Compound; System; Method; Remark; Shortest bond length N-Ta [Å]; Longest bond length N-Ta [Å]; Bond length N-Zr (to the adsorbate) [Å]
bare cubic TaN(100), distorted; "surface N atom (bonded to 5 Ta, and to Zr of the adsorbate; 0.6 Å below the adsorbate-free surface's top heavy atom) beside intact adsorbed ZrCl4, coverage 0.65 per nm²"; r2SCAN+rVV10; "the thin slab distorts; the surface is metastable, as it has a lower form"; 2.19; 2.27; 2.17